Calculations on LaRh4Ge6 [I-42m] with r²SCAN yield a bulk modulus of 141 GPa.